DFT results

V_N at a (21-30) 180° domain wall in wurtzite AlN, an IDB* with a kink every 2½ cells, whose step moves those kinks, charge +3, one defect per 123 Å² of wall; LDA on r2SCAN+rVV10 geometries (remark: not checked against measurements; uncorrected for its images' field, which can attract the wall); activation energy of the single wall step that crosses the defect, taken in the easier direction: 0.238 eV; migration barrier for the domain-wall step through the defect, harder direction: 0.239 eV; ΔE_barrier for the DW to pass the defect, overall, easier direction: 1.965 eV; largest overall uphill energy for the domain wall to get past the defect, harder of the two directions: 2.304 eV
aqueous cleavage of the Ge-O bond of GeH2(GeH3)-OH (a cluster model of germanium) by F⁻, 3 further explicit waters, etchant at 1 mol/L, an alternative to the lowest path found, associative path; ωB97M-V/SMD//B3LYP-D4 (remark: this method missed its lab check; rough, as a constrained structure stands in for a saddle); Δ‡G at 25 °C (greatest increase from the reactants or any preceding local minimum): 86.2 kJ/mol
amorphous In-Ga-Zn oxide (In:Ga:Zn = 2:2:1), In atom (bonded to 5 O; 3.38 Å from the defect) at interstitial H (charge +1; as a hydroxyl; nearest metals Ga at 2.2 Å, Ga at 2.5 Å, Ga at 2.7 Å, In at 2.8 Å and Ga at 3.3 Å); r²SCAN (remark: not checked against measurements; a learned potential made the glass; without the cell's charged background, about 0.2 eV higher per unit of positive charge; with the core hole its sign may differ); ΔEB(In 1s, initial state) with respect to the pristine-film In average: 0.27 eV; initial-state contribution to the In 1s binding energy shift, referenced to the same atom with no defect present: 0.16 eV
amorphous 1:2:1 indium-gallium-zinc oxide, Ga atom (neighbours O at 1.82, 1.89, 1.90 and 1.92 Å; nearest metal Zn at 3.03 Å; 4.65 Å from the defect) at an O vacancy (charge +1; the missing O was bonded to 2 Ga and 1 Zn; nearest metals Ga at 1.6 Å, Zn at 2.6 Å, Ga at 2.7 Å, Ga at 2.9 Å and Ga at 3.1 Å); HSE06 on r2SCAN geometries (remark: a learned potential made the glass; this form is never the stable one in HSE06); s-projected atomic spin population (PAW sphere): 0.005 electrons; atomic p spin population (PAW sphere): 0.004 electrons; d-orbital spin population in the atom's PAW sphere: 0.002 electrons
amorphous InGaZnO4 with a low mass density of 5.53 g cm⁻³, O atom (bonded to 1 In and 3 Zn; 3.48 Å from the defect) at an O vacancy holding two H (charge +2; as one H on metal and a hydroxyl; the missing O was bonded to 1 Ga and 2 Zn; nearest metals Ga at 2.1 Å, Zn at 2.2 Å, Zn at 2.5 Å, Zn at 3.3 Å and Ga at 3.9 Å); r²SCAN (remark: not checked against measurements; a learned potential made the glass; without the cell's charged background, about 0.2 eV higher per unit of positive charge; with the core hole its sign may differ); ΔEB(O 1s, initial state) with respect to the pristine-film O average: 0.29 eV; initial-state contribution to the O 1s binding energy shift, referenced to the same atom with no defect present: 0.16 eV
a-InGaO (In:Ga = 1:1), Ga atom (bonded to 4 O; 3.00 Å from the defect) at an O vacancy holding two H (charge 0; as two H on metals; the missing O was bonded to 1 In and 2 Ga; nearest metals Ga at 1.8 Å, In at 2.1 Å, Ga at 2.9 Å, Ga at 3.0 Å and Ga at 3.3 Å); HSE06 on r2SCAN geometries (remark: such values missed their lab check; a learned potential made the glass; includes a lasting rearrangement of the glass; the sign means little, as η is near 1); NQCC C_Q for Ga-71: 10.2 MHz
cluster of 2 Pt atoms on adsorbate-free Si(100) in the p(2×2) buckled-dimer reconstruction, lowest form found, including any reaction with the surface; rev-vdW-DF2 (remark: the same calculation in r2SCAN+rVV10 missed its lab check; an atom lies within the surface; it reacts with the surface, and a lower structure may well be missing); cluster binding energy per atom vs. separated adatoms on the surface (positive = bound): 0.05 eV
OH-covered monoclinic HfO2(-111) (2.3 terminal OH nm⁻², 2.3 bridging OH nm⁻²), band of the antisymmetric Hf-O stretch of O bonded to C and two Hf (mixed with the skeletal bend at Hf bonded to seven O; one mode per cell) at the reacting site after the step O-H* + Hf(OMe)4 → O-Hf(OMe)3* + MeOH, 1.3 nm² cell; r2SCAN+rVV10 (remark: not checked against measurements; the product may have lower forms; less sure, as it couples to atoms that were held); infrared intensity I⊥ (per cell, field perpendicular to the surface plane): 23 km/mol
gaseous (2,4-dimethylpentadienyl)(ethylcyclopentadienyl)ruthenium (Ru(EtCp)(dmpd)), C atom (bonded to H, 2 C and Ru; C-C 1.43 Å, C-Ru 2.19 Å; one of 2 alike), isolated molecule; r2SCAN ΔSCF on r2SCAN+rVV10 geometries (remark: its lab check passed, but lacked some of these elements); C 1s core-electron binding energy (CEBE) relative to vacuum after calibration to a single measured line: 289.85 eV; C 1s CLS relative to C coordinated to 4 H in an isolated CH4 molecule: -0.99 eV; C 1s CLS in the initial-state approximation, relative to C bonded to 4 H in an isolated CH4 molecule: 0.86 eV; final-state contribution to the C 1s core-level shift relative to C bonded to 4 H in gas-phase CH4: -1.85 eV
amorphous Si3N4 with surface densities of 4.3 NH2 and 4.3 NH per nm², reaction NH2* + pyrrole → NC4H4* + NH3, 1.16 nm² cell, gas at 10 Pa; transition-state theory on optB88-vdW//r2SCAN+rVV10 (remark: r2SCAN+rVV10 missed its lab check on sticking probabilities; its edge-sharing tetrahedra may be unusually reactive; one patch of a glass that a learned potential made; the slab has a lower form; with estimated vibrations); log₁₀ of the net reaction rate per surface site (s⁻¹) at 150 °C, side reactions ignored: -10.5; log₁₀ of the net reaction rate per surface site (s⁻¹) at 250 °C, side reactions ignored: -8.6; log₁₀ of the net reaction rate per surface site (s⁻¹) at 350 °C, side reactions ignored: -7.2; log₁₀ of the net reaction rate per surface site (s⁻¹) at 450 °C, side reactions ignored: -6.3
gas-phase reaction Ga(OEt)3 → Ga(OEt)2 + OEt; CCSD(T)//PBE0-D3(BJ) (remark: not checked against measurements); bond dissociation enthalpy (BDE) at 298 K: 383.5 kJ/mol
hafnon (HfO4Si), pair made of a P-on-Si substitution and an interstitial H atom (P_Si–H_i), charge -2, C1 symmetry, local vibrational mode: the highest of 2, mainly a stretch of Si-H; RPBE at r2SCAN's lattice (remark: the structure may be metastable in r2SCAN; rough, as the stretch pulls hard on its neighbours); mode frequency (harmonic): 2022 cm⁻¹
In-substituted wurtzite GaN (33.3% cation-site substitution), (0001) film at +3% biaxial strain, one quasi-random Ga32In16N48 cell, single domain; r²SCAN (remark: not checked against measurements); stiffness matrix element C11: 258 GPa; stiffness matrix element C12: 86 GPa; stiffness matrix element C13: 86 GPa; stiffness matrix element C33: 269 GPa; stiffness matrix element C44: 82 GPa
pristine W(110), (cyclopentadienyl)tris(dimethylamido)hafnium adsorbed on a full inhibitor layer of 3-hexyne (bound by hexyne → C6H9* + ½ H2; 3.4 per nm²), 1.48 nm² cell; rev-vdW-DF2//r2SCAN+rVV10 (remark: not checked against measurements); energy of molecular adsorption, with negative values meaning bound: -0.71 eV
an isolated pair of neutral Be and Al atoms, lowest electronic state found, relative to the separate atoms; scalar-relativistic LDA (remark: not checked against measurements); interaction potential at an internuclear distance of 0.6 Å: 105.9 eV; interaction potential at an internuclear distance of 0.7 Å: 65.63 eV; interaction potential at an internuclear distance of 0.8 Å: 42.95 eV; interaction potential at an internuclear distance of 0.9 Å: 29.69 eV; interaction potential at an internuclear distance of 1 Å: 21.40 eV; interaction potential at an internuclear distance of 1.1 Å: 15.65 eV
4H-CSi, Be-on-C substitution (Be_C), 4H polytype, quasi-cubic (k) C site, charge +4, Be relaxed off the site, like an interstitial beside a vacancy, no free-carrier scattering, 1e20 defects/cm³; r2SCAN + T-matrix and Boltzmann transport (remark: this method missed its lab check on dopants that give free carriers; the defect's scattering is probably a little low); average inverse phonon lifetime due to defects at 2 THz: 0.28 ns⁻¹; average inverse phonon lifetime due to defects at 3 THz: 2.0 ns⁻¹; average inverse phonon lifetime due to defects at 4 THz: 19 ns⁻¹; average inverse phonon lifetime due to defects at 6 THz: 190 ns⁻¹; average inverse phonon lifetime due to defects at 8 THz: 130 ns⁻¹; average inverse phonon lifetime due to defects at 12 THz: 160 ns⁻¹
pristine Ru(0001), MoO2Cl2 adsorbed on a full inhibitor layer of butanethiol (bound by BuSH → C4H9S* + ½ H2; 5.7 per nm²), less one molecule per cell,, 1.57 nm² cell, gas at 10 Pa; transition-state theory on optB88-vdW//r2SCAN+rVV10 (remark: not checked against measurements; it binds more strongly between the inhibitors; the adsorbed precursor is ionized, so this holds only at about one per cell; with estimated vibrations); base-10 logarithm of the equilibrium fractional coverage of the intact adsorbate at 400 °C, without reactions: -5.4
N2H4(ads) on TiN(111) with oxygen termination (1 ML, next nitrogen sites) and an H:O ratio of 1:3 in the terminating layer, H being bound to O, coverage 1.08 per nm², reacted: N2H5 (with H from the surface, unbound); vdW-DF2 (remark: not checked against measurements; an idealized termination; other products may be lower); adsorption energy of the reacted state relative to the gas-phase molecule (negative if exothermic): -0.72 eV
Ti substituting for Ru at the Σ5 (310)[001] symmetric tilt grain boundary in RuAl with the CsCl structure, one solute atom per 0.84 nm²; GGA-PBEsol (remark: not checked against measurements); lowest segregation energy, referenced to a substitutional site in bulk RuAl (negative values favour segregation): -1.55 eV
MoP in P-6m2, freestanding 0.8-nm-thick (0001)-oriented thin film, 5 atomic layers, both faces Mo-terminated, with 5.5 Cl atoms/nm² adsorbed in an ordered layer on the top face, 300 K, current along [11-20]; PBEsol on rescaled r2SCAN geometries (remark: not checked against measurements; the adsorbed atoms are so close that they probably repel and overlap); ballistic conductance per width G/W at -0.2 eV relative to the Fermi level: 8.22 G₀/nm; ballistic conductance per width G/W at -0.1 eV relative to the Fermi level: 8.22 G₀/nm; ballistic conductance per width G/W at +0.1 eV relative to the Fermi level: 5.83 G₀/nm; ballistic conductance per width G/W at +0.2 eV relative to the Fermi level: 5.66 G₀/nm
bare Cu(111), reaction SiMe3(NMe2) → SiMe3* + NMe2* (SiMe3(NMe2) = (dimethylamino)trimethylsilane), 0.88 nm² cell; r2SCAN+rVV10 (remark: not checked against measurements); ΔE, separated reactants → adsorbed products: -0.45 eV
gas-phase reaction TeMeF → TeMe + F; a collision-limit estimate on r2SCAN-D4//PBE0-D3(BJ) (remark: not checked against measurements; spin-orbit coupling is treated only roughly); upper-limit estimate of log10(k∞ / s⁻¹) at T = 200 °C: -22.1; upper-limit estimate of log10(k∞ / s⁻¹) at T = 300 °C: -15.4; upper-limit estimate of log10(k∞ / s⁻¹) at T = 400 °C: -10.7
w-GaN with 8.33% As on the anion sublattice, stress-free, Ga48N44As4 cell, uniform polarization reversal through the layered hexagonal structure; LDA (remark: not checked against measurements); barrier height for polarization switching: 528.5 meV per formula unit; energy of the switched state relative to the initial state, with the dopant sites unchanged: 0.0 meV per formula unit; Psp (half the switching charge along c): 130.1 μC/cm²
hydroxylated (101) surface of α-cristobalite SiO2, 4.9 OH nm⁻², all single silanols, reaction O-MoCl4* + H2O + H2O → O-MoCl3(OH)* + HCl + H2O (co-reactant's ligand exchange; following O-H* + MoCl5 → O-MoCl4* + HCl; the grafted Mo is bonded to one O of the surface), 1.63 nm² cell; transition-state theory on HSE06-D3(BJ)//r2SCAN+rVV10 (remark: r2SCAN+rVV10 missed its lab check on barriers; the products lie above the transition state; the saddle may be that of another motion); log10(k/s⁻¹) from an intermediate at 100 °C: 2.4; log10(k/s⁻¹) from an intermediate at 200 °C: 4.9; log10(k/s⁻¹) from an intermediate at 300 °C: 6.6; log10(k/s⁻¹) from an intermediate at 400 °C: 7.8
gaseous RhMe3, name: trimethylrhodium; ωB97M-V//ωB97X-D3(BJ); cation relaxation energy (E_relaxed − E_neutral geometry): -0.16 eV
HCl* + * → Cl* + H* on Mo(321), with * a surface site; rev-vdW-DF2 (remark: this method missed its lab check; no saddle, as the path falls straight to the products); maximum energy along the proposed reaction path, relative to the adsorbed reactant: 0.00 eV; highest energy on the proposed pathway, relative to the vapour-phase reactant: -0.41 eV
Lu-substituted wurtzite GaN (8.33% cation-site substitution), (0001) film at +2% biaxial strain, one quasi-random Ga44Lu4N48 cell; r2SCAN+rVV10; average AIM (Bader) charge of Ga: 1.65 e; average AIM (Bader) charge of Lu: 1.98 e; average AIM (Bader) charge of N: -1.68 e
fluorite CaF2, interstitial Ti atom (Ti_i), with the pure elements as reservoirs; r2SCAN with HSE06 band edges (remark: a lower state may be missing; an unsure finite-size correction; not checked against measurements); E_form (EF at midgap): -0.20 eV; ground-state defect charge for EF − EV = Eg/2: 2 e
gas-phase addition Nb((CH3)3CN)(N(CH3)2)3 + SiH4 → NbH(SiH3NC(CH3)3)(N(CH3)2)3; PW6B95-D3(BJ)//ωB97X-D3(BJ) (remark: not checked against measurements); ΔH‡ (298 K, singlet path, vs. separated reactants): 48.7 kJ/mol
gas-phase ion-pair formation e⁻ + Mo(NtBu) → Mo⁻ + NtBu⁺ (rearranged) + e⁻; PBE0-D3(BJ)//ωB97X-D3(BJ) (remark: not checked against measurements; a ground state's spin is unsure); thermochemical threshold Eth(0 K): 8.54 eV
dissociation of adsorbed SiH3Br into SiH2Br* and H* on Si-terminated TaSi2(10-12); rev-vdW-DF2 (remark: it probably has a faster way to split); dTS(Si-H), breaking bond: 1.61 Å; transition-state imaginary-mode wavenumber with immobile slab atoms, sign dropped: 171 cm⁻¹; transition-state net Bader charge of the adsorbate: -0.27 e; ZPE correction to the forward barrier: -0.08 eV
Y2O3 (amorphous), reaction Y-O + HF → Y-F + H-O of one molecule with one Y-O bond, at one 3.91 Å bond picked for a low transition state, with the attacked Y bonded to 5 O, and the leaving O to 3 Y at angles of 81°, 89° and 136° to the bond; r2SCAN on r2SCAN+rVV10 geometries (remark: the same calculation in r2SCAN+rVV10 missed its lab check on reaction energies; a learned potential made the glass; other bonds change too; the search is unsure in glasses with a metal; the molecule falls apart with no barrier; the attacked bond doesn't fully break; counted from a lower form of the glass); energy of the product minus that of the free molecule plus the empty glass: -1.85 eV